{"formula": "Li16Tl15AgZn16S32", "sg": "P1", "xc": "r2SCANh", "calculated band gap [eV]": 2.8}
{"formula": "D022 Pd₃Tl", "xc": "DFT (r2SCAN)", "volumetric mass density [g/cm^3]": 13.16, "energy relative to competing phases [meV atom⁻¹]": 6, "cohesive energy [eV per atom]": 3.84, "density of states at the Fermi level [per eV per atom]": 0.33}
{"formula": "hexagonal Y₂Ge (112̄1) surface", "sg": "No. 189", "xc": "DFT (r2SCAN)", "surface formation energy [J/m²]": 1.1}
{"formula": "Al2SnS4", "sg": "Cccm", "xc": "hybrid DFT (HSE06)", "calculated smallest valence-to-conduction band separation at the same k-point [eV]": 2.60}
{"formula": "rhombohedral RbBiSe₂ (101̄4) surface", "sg": "No. 166", "xc": "DFT (r2SCAN)", "molecular H₂ adsorption energy (DFT, r2SCAN) [eV]": -0.05}
{"formula": "monoclinic Y₃Zr₂N₄", "sg": "No. 12", "xc": "DFT (r2SCAN)", "formation energy [eV per atom]": -1.7}
{"formula": "tetragonal Ca₂TiPt₇P₃", "sg": "No. 119", "xc": "DFT (r2SCAN)", "net magnetization [Bohr magnetons per atom]": 0.0}
{"formula": "monoclinic Sr₂GdMoO₆ (111) surface", "sg": "No. 14", "xc": "DFT (r2SCAN)", "surface formation energy [J/m²]": 1.0}
{"formula": "Ca2CdSe3", "sg": "Cc", "xc": "DD-r2SCANH with spin-orbit coupling", "calculated band gap [eV]": 4.0}
{"formula": "triclinic Mg₃Al₄Mo(HPO₄)₄(PO₄)₄·8H₂O", "sg": "No. 1", "xc": "DFT (r2SCAN)", "formation energy [eV per atom]": -2.0}
{"formula": "trigonal FeGaTeO₆", "sg": "No. 163", "xc": "r2SCANh", "V/N [Å3/atom]": 10}
{"formula": "tetragonal YNi₄₇Cu₁₆", "sg": "No. 139", "xc": "DFT (r2SCAN)", "remark": "the magnetic order is undecided", "net magnetization [Bohr magnetons per atom]": 0.4}
{"formula": "Co21Sn2B6", "sg": "Fm-3m", "case": "dilute Bi solute", "xc": "DFT (r2SCAN)", "solution enthalpy ΔH_sol of bismuth [eV]": 1.45, "dissolution energy of bismuth at saturation [eV]": 1.45, "misfit volume of Bi [Å³]": 3.5}
{"formula": "filled beta-Mn-type Mo₃Re₂C", "case": "compare: mixture", "xc": "DFT (LDA)", "V_0 (LDA) [Å3/atom]": 13.27, "energy of formation ΔE_f (DFT-LDA) [eV per atom]": -0.022}
{"formula": "Li2Mg6Al", "sg": "C2/m", "xc": "DFT (r2SCAN)", "formation energy [eV per atom]": 0.0}
{"formula": "orthorhombic Ba₂Ca₂Bi₃", "sg": "No. 43", "xc": "r2SCAN+rVV10", "bulk elastic modulus [GPa]": 31}
{"formula": "ZrFeCo", "sg": "Imma", "xc": "DFT (r2SCAN)", "volumetric mass density [g/cm^3]": 7.89, "energy relative to competing phases [meV atom⁻¹]": 47, "cohesive energy [eV per atom]": 5.24, "density of states at the Fermi level [per eV per atom]": 0.73}
{"formula": "Ag2InBSe4", "sg": "I-4", "xc": "DD-RSH-CAM with spin-orbit coupling", "calculated band gap [eV]": 1.8}
{"formula": "orthorhombic TiTaSi", "sg": "No. 70", "case": "anion: Si", "xc": "DFT (r2SCAN)", "energy change on hydrolysis to give SiH₄ [eV per H₂O]": -1.81}
{"formula": "dolomite-type SrSn(BO₃)₂", "xc": "r2SCAN, of the electrons alone, at long wavelengths", "refractive index": 1.736, "birefringence Δn": 0.118}
{"formula": "tetragonal Ca₃Pt₄Al₇ (001) surface", "sg": "No. 139", "case": "slab: large", "xc": "DFT (r2SCAN)", "DFT-r2SCAN OH adsorption energy [eV]": -1.82, "DFT-r2SCAN OOH adsorption energy [eV]": 1.70, "r2SCAN adsorption energy difference (OH minus OOH) [eV]": -3.521}
{"formula": "wurtzite aluminum nitride", "sg": "No. 186", "xc": "G0W0 from r2SCAN", "calculated minimum direct band gap (G0W0+SOC) [eV]": 6.41, "calculated energy difference between the lowest direct and fundamental quasiparticle gaps (G₀W₀ including spin–orbit coupling) [eV]": 0.00}
{"formula": "monoclinic gadolinium oxyorthosilicate (Gd₂SiO₅)", "sg": "No. 14", "xc": "r2SCAN+rVV10", "remark": "the magnetic order is undecided", "max. atomic moment [μB]": 6.87, "J_s [T]": 0.00, "magnetic energy difference ΔE = E_other − E_FM (lowest-energy other order) [meV per magnetic atom]": -2}
{"formula": "tetragonal PrCuAsO", "sg": "No. 129", "xc": "hybrid DFT (HSE06)", "remark": "4f levels left out", "calculated band gap [eV]": 0.0}
{"formula": "orthorhombic Sc₂Ni₃Ge₅", "sg": "No. 36", "xc": "DFT (r2SCAN)", "V/N [Å3/atom]": 15}
{"formula": "rhombohedral Ca₇Zr₈Ge(BO₃)₁₆", "sg": "No. 146", "xc": "PBE0", "calculated band gap [eV]": 5.8}
{"formula": "orthorhombic Ca₂Zn₃Ga₅", "sg": "No. 72", "xc": "r2SCAN+rVV10", "remark": "50% if the elements aren't told apart", "percentage of total facet area from the dominant form in the equilibrium morphology [%]": 26}
{"formula": "monoclinic Cu₂ZnSiSe₂S₂ (100) surface", "sg": "No. 5", "xc": "DFT (r2SCAN)", "ionization potential (IP) [eV]": 4.9}
{"formula": "tetragonal Ca₃SnSe₄", "sg": "No. 123", "case": "start: r²SCAN", "xc": "GW (G0W0 from r2SCAN)", "calculated band gap [eV]": 1.0}
{"formula": "cubic Cs₂SiCl₆", "sg": "No. 225", "xc": "r2SCAN+rVV10", "bulk elastic modulus [GPa]": 16}
{"formula": "Er2Sn2O7", "sg": "Fd-3m", "xc": "HSE06 with spin-orbit coupling where it matters, over all directions", "remark": "without spin-orbit coupling", "CBM effective mass [m0]": 0.35}
{"formula": "monoclinic Hf₄CuSi₄", "sg": "No. 12", "xc": "DFT (r2SCAN)", "remark": "−2.95 eV on another face", "r2SCAN-calculated oxygen adsorption energy ΔE_O [eV]": -1.944}